DFT results

We ran hybrid DFT (HSE06) on N_O–Ga_Zr in monoclinic zirconia (No. 14) (charge +1, spin 1/2, on the O site with 3 Zr at a mean 2.09 Å, about C1 symmetry, nucleus: Zr with 7 O at 2.02 to 2.37 Å, 3.29 Å from the atom with the most spin) (remark: this charge is never the stable one) and found that its e²qQ/h (⁹¹Zr) is 38.6 MHz, its asymmetry parameter η is 0.41, its spin density integrated over the atom's Voronoi cell is 0.009 electrons, its s contribution to the site's PAW-sphere spin magnetisation is 0.002 electrons, its p-orbital spin population in the atom's PAW sphere is 0.001 electrons and its d-orbital spin population in the atom's PAW sphere is 0.005 electrons.